Calculated properties

rhombohedral C3I3N3 (R-3c) was studied in LDA, where its electron effective mass m* equals 1.18 m_e.
Within LDA, BaCaO2 (P4/mmm) is found to have a formation energy from the elements of -2.9 eV atom⁻¹.
Within r²SCAN, monoclinic Cd4S3Te (Pm) is found to have a bulk modulus B of 54 GPa.
Within HSE06+D3, rhombohedral SnS2 (R-3m) (uniaxial strain ∥ [1-100]: +2.4%, transverse dimensions constant) is found to have a mean distance to the closest neighbouring atom of 2.558 Å, a shortest center-to-vertex distance in the S coordination polyhedron of 2.558 Å and a distance from sulfur to the furthest atom in its first coordination sphere of 2.591 Å.
Within HSE06, rhombohedral Nb4W2CoAg (R-3m) is found to have a density of states within about 0.2 eV of the Fermi energy of 0.498 states/eV per atom, a degree of spin polarisation around EF of 14.42 % and a maximum site-projected spin moment of 1.950 μB.
Within r²SCAN, monoclinic Ag3Ga2 (C2/m) is found to have an average distance from the Ga site to its 13 nearest neighbors of 3.026 Å.
Within GGA-PBEsol, orthorhombic Ni5Al6 (Immm) is found to have a cell volume per atom of 12 Å³/atom.
Within GGA-PBEsol, quadruple perovskite YV4Cu3O12 (remark: doubtful) is found to have a cell volume per atom of 9 Å³/atom.